Simulation summary

| Formula | Space group | Case | Method | Result | experiment |
|---|---|---|---|---|---|
| tetragonal Au2Mo3 | I4/mmm | in the Ta3Au2 lattice | DFT-PBEsol | frequency of the lowest Γ-point optical mode (negative values denote imaginary frequencies) 83.07 cm^-1 | - |
| rhombohedral SnGe5C2 | R3m | - | DFT-PBEsol | frequency of the lowest Γ-point optical mode (negative values denote imaginary frequencies) 48.40 cm^-1 | - |
| cubic MoHf | Fd-3m | - | DFT-PBEsol | frequency of the lowest Γ-point optical mode (negative values denote imaginary frequencies) 126.7 cm^-1 | - |
| rhombohedral Cd5S2Se3 | R-3m | - | DFT-r2SCAN | frequency of the lowest Γ-point optical mode (negative values denote imaginary frequencies) 30.52 cm^-1 | - |
| rhombohedral YRbSeTe | R3m | - | SevenNet-0 (machine-learned potential) | frequency of the lowest Γ-point optical mode (negative values denote imaginary frequencies) 54.09 cm^-1 | - |
| cubic IrMoNbTi | F-43m | - | DFT-r2SCAN | frequency of the lowest Γ-point optical mode (negative values denote imaginary frequencies) 181.2 cm^-1 | - |
| orthorhombic SnNb5 | Cmmm | - | DFT-HSE06 | frequency of the lowest Γ-point optical mode (negative values denote imaginary frequencies) 96.45 cm^-1 | - |
| gallium arsenide | - | strained +6.75% in shear between [001] and [110] | DFT-PBEsol | frequency of the lowest Γ-point optical mode (negative values denote imaginary frequencies) 252.0 cm^-1 | - |
| NaAlSe2 | C2/c | - | DFT-PBEsol | frequency of the lowest Γ-point optical mode (negative values denote imaginary frequencies) 65.41 cm^-1 | - |
| hexagonal dihafnium sulfide | P6_3/mmc | ε = +2.4% along [11-20], all other strain components zero | SevenNet-l3i5 (machine-learned potential) | frequency of the lowest Γ-point optical mode (negative values denote imaginary frequencies) 46.80 cm^-1 | - |
| In2Al3P5 | I-4m2 | - | DFT-HSE06 | frequency of the lowest Γ-point optical mode (negative values denote imaginary frequencies) 62.71 cm^-1 | - |
| tetragonal GeSi7 | P-4m2 | (001) biaxial strain, ε = +4.5% | DFT-r2SCAN | frequency of the lowest Γ-point optical mode (negative values denote imaginary frequencies) 116.9 cm^-1; mean κ_lat (T = 300 K) 60.31 W m-1 K-1; in-plane (⊥ c) lattice thermal conductivity at 300 K 72.32 W m-1 K-1; c-axis lattice thermal conductivity at 300 K 36.30 W m-1 K-1; average lattice thermal conductivity of the isotopically pure crystal at 300 K 66.96 W m-1 K-1 | - |
| monoclinic HgZnCd2Be2S6 | Cm | strained +0.75% in shear between [100] and [010] | DFT-r2SCAN | frequency of the lowest Γ-point optical mode (negative values denote imaginary frequencies) 25.00 cm^-1; ε∞ (isotropic average) 5.786; static refractive index n(0) averaged over directions 2.405 | - |
| cubic SnCaSr | F-43m | - | DFT-PBEsol | frequency of the lowest Γ-point optical mode (negative values denote imaginary frequencies) 120.4 cm^-1 | - |
| rhombohedral TaBiBa2O6 | - | external pressure of 10 GPa | DFT-r2SCAN | frequency of the lowest Γ-point optical mode (negative values denote imaginary frequencies) 35.88 cm^-1; ε∞ (isotropic average) 5.170; static refractive index n(0) averaged over directions 2.274; linear birefringence (e-ray index minus o-ray index) -0.026 | - |
| RbLi5Bi2 | P3m1 | - | SG4 | frequency of the lowest Γ-point optical mode (negative values denote imaginary frequencies) 26.97 cm^-1 | - |
| ScAsO4 | Cmmm | - | DFT-PBEsol | frequency of the lowest Γ-point optical mode (negative values denote imaginary frequencies) 114.2 cm^-1 | - |
| rhombohedral SnMnNa2I6 | R3 | - | PET-OMat-S (machine-learned potential) | frequency of the lowest Γ-point optical mode (negative values denote imaginary frequencies) 35.39 cm^-1 | - |
| rhombohedral Pd4Mo | R-3m | (0001) biaxial strain, ε = -0.75% | MEAM (force field) | frequency of the lowest Γ-point optical mode (negative values denote imaginary frequencies) 55.91 cm^-1 | - |
| trigonal Ga2AsSb | P3m1 | - | MACE-MPA-0 (machine-learned potential) | frequency of the lowest Γ-point optical mode (negative values denote imaginary frequencies) 38.34 cm^-1 | - |
| monoclinic Cd2Cs2SPo2 | C2/m | - | DFT-HSE06 | frequency of the lowest Γ-point optical mode (negative values denote imaginary frequencies) 31.96 cm^-1 | - |
| trigonal yttrium oxyselenide | P-3m1 | -3% strain applied along the [11-20] axis | DFT-r2SCAN | frequency of the lowest Γ-point optical mode (negative values denote imaginary frequencies) 137.7 cm^-1; mean κ_lat (T = 300 K) 16.29 W m-1 K-1; in-plane (⊥ c) lattice thermal conductivity at 300 K 17.37 W m-1 K-1; c-axis lattice thermal conductivity at 300 K 14.13 W m-1 K-1; average lattice thermal conductivity of the isotopically pure crystal at 300 K 17.06 W m-1 K-1 | - |
| trigonal ScRbS2O8 | P-3m1 | - | r²SCAN+D3(BJ)-ATM | frequency of the lowest Γ-point optical mode (negative values denote imaginary frequencies) -89.22 cm^-1; ε∞ (isotropic average) 2.517; static refractive index n(0) averaged over directions 1.587; linear birefringence (e-ray index minus o-ray index) -0.042 | ScRbS2O8 (phase not stated): refractive index = 1.553 (single crystal, at 589 nm, greatest principal value) |
| In5AlAs3Bi3 | P3m1 | - | N12 | frequency of the lowest Γ-point optical mode (negative values denote imaginary frequencies) 22.85 cm^-1 | - |
| rhombohedral Cd3Ba3SbAs2H3 | R3 | - | DFT-PBEsol | frequency of the lowest Γ-point optical mode (negative values denote imaginary frequencies) 58.60 cm^-1 | - |
| MgZn3S3Te | P3m1 | - | PET-OMAD-S+D3(BJ) (machine-learned potential) | frequency of the lowest Γ-point optical mode (negative values denote imaginary frequencies) 35.75 cm^-1; mean κ_lat (T = 300 K) 5.085 W m-1 K-1; in-plane (⊥ c) lattice thermal conductivity at 300 K 6.180 W m-1 K-1; c-axis lattice thermal conductivity at 300 K 2.895 W m-1 K-1; average lattice thermal conductivity of the isotopically pure crystal at 300 K 5.285 W m-1 K-1 | - |
| tetragonal HfTiO4 | I4_1/a | in the TiGeO4 lattice | DFT-HSE06 | frequency of the lowest Γ-point optical mode (negative values denote imaginary frequencies) 59.32 cm^-1 | - |
| tetragonal ZnMgS2 | I-42d | +2% strain applied along the [110] axis | DFT-HSE06 | frequency of the lowest Γ-point optical mode (negative values denote imaginary frequencies) 104.9 cm^-1 | - |
| YCuOSe | P4/nmm | at 10 GPa | DFT-PBEsol | frequency of the lowest Γ-point optical mode (negative values denote imaginary frequencies) 90.20 cm^-1; ε∞ (isotropic average) 8.290; static refractive index n(0) averaged over directions 2.879; linear birefringence (e-ray index minus o-ray index) -0.207 | - |
| hexagonal CuBeP | P6_3mc | - | DFT-PBEsol | frequency of the lowest Γ-point optical mode (negative values denote imaginary frequencies) 37.78 cm^-1 | - |
| cubic AlCu | Pm-3m | +2.4% (001) biaxial strain, out-of-plane dimension fixed | PET-OMat-S (machine-learned potential) | frequency of the lowest Γ-point optical mode (negative values denote imaginary frequencies) 217.7 cm^-1 | - |
| L12 Au3Pt | - | - | PET-MAD-S 1.6 (machine-learned potential) | frequency of the lowest Γ-point optical mode (negative values denote imaginary frequencies) 88.05 cm^-1 | - |